transition-state theory on r2SCAN+rVV10 run on F/Si(100)-(2×1) with F-Si-Si-F dimers, etch step (*Ge)(*Si)(*SiF)SiF + HF(g) → (*Si)(*SiF)SiF2 + *GeH (HF breaking the Si-Ge back bond; Ge in place of one of the site's Si neighbours), computational cell spanning 1.18 nm² in the surface plane (remark: this method missed its lab check on barriers) finished: log10 of the reaction rate per free site in s⁻¹ from the gas phase at 1 Torr and 25 °C = -13.8, log10 of the reaction rate per free site in s⁻¹ from the gas phase at 1 Torr and 250 °C = -6.6, log10 of the reaction rate per free site in s⁻¹ from the gas phase at 1 Torr and 600 °C = -2.7, log10 of the rate constant in s⁻¹ for reaction from the adsorbed state at 25 °C = -10.7, log10 of the rate constant in s⁻¹ for reaction from the adsorbed state at 250 °C = -0.9, log10 of the rate constant in s⁻¹ for reaction from the adsorbed state at 600 °C = 4.2
DFT-r2SCAN run on 4H-SiC (P63mc), B on C's site next to O on C's site, 4H polytype, charge +1, Cs symmetry, atom: the defect's B, with 4 Si as neighbours finished: highest single-atom vibrational wavenumber with all other atoms frozen = 885 cm-1, Einstein wavenumber along the intermediate principal axis (all other atoms fixed) = 828 cm-1, single-atom vibrational frequency in the softest direction with all other atoms frozen = 723 cm-1
DFT-PBEsol run on Ru solute at the fcc Cu Σ5 (001) twist grain boundary, 1 solute atom per 0.64 nm² (remark: only its sign in r2SCAN was checked against measurements) finished: Rice-Wang ΔW_sep per solute, no solute migration to a better surface site after cleavage (< 0 embrittling) = 0.84 eV
r2SCAN-D4//ωB97X-D3(BJ) run on gas-phase dissociation TaCl2(NMe2) → TaCl2 + NMe2 (remark: not checked against measurements; a ground state's spin is unsure) finished: bond strength (BDE, 0 K) = 3.91 eV
DFT-PBEsol run on Co at a (11-23)[1-100] STGB in hcp Ru, 1.21 solute atoms/nm² (remark: the same calculation in r2SCAN missed its lab check) finished: segregation energy at the most stable site, relative to the most stable site in bulk Ru (negative = bound) = -0.24 eV
HSE06-D3(BJ)//r2SCAN+rVV10 run on methylated a-SiO2 representing SiOCH, with surface densities of 2.8 nm⁻² for Si-CH3 and 1.4 nm⁻² for OH, reaction OH* + EtOH → OEt* + H2O (EtOH = ethanol), cell footprint 1.45 nm² (remark: not checked against measurements; one patch of a glass that a learned potential made; the slab may have a lower form) finished: E(adsorbed products) − E(separated reactants) = -0.52 eV, reaction energy between isolated reactants and isolated products = -0.20 eV, desorption energy E_des of the gas-phase product = 0.31 eV
DFT-PBEsol run on wurtzite ZnO containing 25 at.% cadmium relative to total cations, (0001) film, +1% epitaxial strain, one Zn36Cd12O48 SQS supercell, single-domain state (remark: the same calculation in r2SCAN+rVV10 missed its lab check; the gap is narrow, which makes responses unsure) finished: piezoelectric strain coefficient d33,f of a clamped thin film, normal to the film plane = 9.15 pm/V
DFT-HSE06 run on an O vacancy with added H near the interface of amorphous HfO2 on amorphous Al2O3, 0.1 Å into the amorphous Al2O3 from interface 1 (remark: one site in one model; the passivant doesn't stay bonded at the defect) finished: net magnetic moment (spin only) in charge state +2 = 1 μB, H–O bond length, the shortest bond of the H atom, in charge state +2 = 0.994 Å, IAO-based partial atomic charge on H at total charge +2 = 0.33 e, maximum Hirshfeld spin moment on a single atom (Hf), charge state +2 = 0.48 μB
ωB97X-D3(BJ) run on the transition state of the gas-phase protolysis Rh(CH2CHCH2)3 + N2H4 → Rh(CH2CHCH2)2(NH2NH) + CH3CHCH2, singlet path finished: d(H–C) of the forming bond = 1.30 Å, Mayer bond order between the bond-forming H and C atoms = 0.65
DFT-r2SCAN run on amorphous In-Ga-Zn oxide (In:Ga:Zn = 2:1:1), In atom (bonded to 6 O; 3.76 Å from the defect) at interstitial H (charge -1; as H on metal; nearest metals In at 1.7 Å, Zn at 2.3 Å, Ga at 3.0 Å, In at 3.4 Å and In at 3.4 Å) (remark: such values missed their lab check, which had only other elements; a learned potential made the glass; usually not the lowest form at this charge) finished: ¹¹⁵In NQCC (C_Q) = -270 MHz, EFG asymmetry parameter η = 0.50
r2SCAN on r2SCAN+rVV10 geometries run on bare RuAl(110), C atom (in C10H9Ru; bonded to H, 2 C and Ru, and to Ru of the surface) of reacted RuCp2 (split into C10H9Ru (on Al and Ru) and H (on Ru)), coverage 1.00 per nm² (remark: other products may be lower) finished: Bader atomic charge q(C) in the electronic ground state = -0.23 e, Bader charge on core-ionised C, counting the hole's positive charge = -1.25 e, adsorbate Bader electron gain in the core-hole state (overstates charge transfer) = 0.82
rev-vdW-DF2 run on W(CO)3/t-WSi2(112) (Si-terminated) (remark: this method missed its lab check) finished: formation energy (reference phases: W(s), CH4(g), H2O(g), H2(g)) = 4.00 eV
B2GP-PLYP-D3(BJ)//ωB97X-D3(BJ) run on gas-phase dissociative ionization e⁻ + CF3COMe → CF3CO⁺ + CH3 + 2 e⁻, parent molecule: 1,1,1-trifluoroacetone (remark: this method's mean absolute error is over its lab check's limit) finished: thermochemical onset at 0 K = 12.30 eV
PBE0-D3(BJ)//ωB97X-D3(BJ) run on gaseous NbO, name: niobium monoxide (remark: not checked against measurements) finished: vertical ionization energy = 7.31 eV, EA_vert = 0.92 eV, adiabatic electron affinity (EA_a) = 0.93 eV, VDE of the anion = 0.95 eV
B2GP-PLYP-D3(BJ)//ωB97X-D3(BJ) run on gas-phase dissociative electron attachment e⁻ + SiMe3(CH2Ph) → SiMe3⁻ + CH2Ph (remark: not checked against measurements; spin-contaminated) finished: thermochemical onset at 0 K = 2.78 eV
r2SCAN+rVV10 with HSE06 band edges run on 2H-WSe2 (P63/mmc), interstitial H (remark: a charge may not be stable; not checked against measurements) finished: charge-state transition level (0/-) referenced to the VBM = 1.47 eV, charge-state transition level (0/-) under the CBM = 0.03 eV
DD-r2SCAN + one-dimensional multiphonon theory with HSE06 coupling run on InGaZnO4 (IGZO) (P2/m), Li–vacancy complex (LiZn–VIn), cation-ordered structure, In site coordinated by 6 O, average distance 2.19 Å, total magnetic moment 3 μB for q = +1 and 2 μB for q = 0 (remark: the same atoms are lower as another defect; from an extrapolated curve; other routes probably dominate; such values missed their lab check badly, and real capture can be far faster) finished: direct multiphonon electron capture cross-section at 300 K, charge state +1 = 1.9e-21 cm²
r2SCAN on HSE06 geometries run on α-Al2O3 (R-3c), N on O's site next to a vacancy of O, charge +2, spin 1/2, about C1 symmetry, nucleus: O with 4 Al at 1.87 to 1.96 Å, 2.57 Å from the atom with the most spin (remark: in a test radical the isotropic part was over 25% off the all-electron value) finished: ¹⁷O hyperfine coupling (Axx + Ayy + Azz)/3 = -10.0 MHz, ¹⁷O anisotropic HFCC A_aniso (A∥ = A_iso + 2A_aniso) = -6.12 MHz
optB88-vdW//rev-vdW-DF2 run on reaction N(CH3)2* + HI* → HN(CH3)2* + I* on W(110) (remark: not checked against measurements) finished: reaction energy at infinite separation of the adsorbed species = -1.69 eV
RPBE on r2SCAN+rVV10 geometries run on single Al adatom on a free-standing pristine 1T-PtSe2 monolayer (remark: the same calculation in r2SCAN+rVV10 missed its lab check; may not be converged) finished: E_bind at the most favourable binding site, free-atom reference, positive when bound = 3.52 eV, transition-state energy for penetration relative to the free atom = -1.32 eV
DFT-r2SCAN run on Si-site C complexed with H in the vicinity of the interface between SiO2 and basal-plane 4H-SiC, 3.2 Å deep in 4H-SiC, interface 1, Si-face (0001) 4H-SiC/SiO2 (remark: one site in one model; the passivant doesn't stay bonded at the defect; not checked against measurements) finished: passivation energy (negative if exothermic) relative to molecular H2, for EF at the 4H-SiC mid-gap = 0.03 eV
scalar-relativistic PBE0 run on an isolated pair of neutral Xe and La atoms, lowest electronic state found, relative to the separate atoms (remark: not checked against measurements) finished: potential energy of interaction with the atoms 0.35 Å apart = 10739.8 eV, potential energy of interaction with the atoms 0.4 Å apart = 7413.0 eV, potential energy of interaction with the atoms 0.45 Å apart = 5295.3 eV, potential energy of interaction with the atoms 0.5 Å apart = 3817.1 eV, potential energy of interaction with the atoms 0.6 Å apart = 2090.0 eV, potential energy of interaction with the atoms 0.7 Å apart = 1273.1 eV
DFT-PBEsol run on wurtzite GaN with Y on 33.3% of the cation sites, (0001) film at -2% biaxial strain, one quasi-random Ga32Y16N48 cell, single domain (remark: not checked against measurements) finished: C11 = 228 GPa, C12 = 127 GPa, C13 = 120 GPa, C33 = 232 GPa, C44 = 46 GPa
HSE06 on r2SCAN geometries run on amorphous In-Ga oxide (In:Ga = 1:2), H atom (of a hydroxyl; nearest O at 0.972 and 2.10 Å; its O has Ga at 1.95 Å (which has 5 O), In at 2.29 Å (5 O)) at interstitial H (charge -1; as a hydroxyl; nearest metals Ga at 2.4 Å, In at 2.5 Å, In at 2.8 Å, Ga at 2.9 Å and Ga at 3.0 Å) (remark: such values missed their lab check, which had only other elements; a learned potential made the glass; it may ionize in a larger cell; metals trap two of the electrons, and in HSE06 such forms are almost never as stable as charge +1) finished: ²H NMR quadrupolar coupling parameter C_Q = 0.279 MHz, EFG asymmetry parameter η = 0.04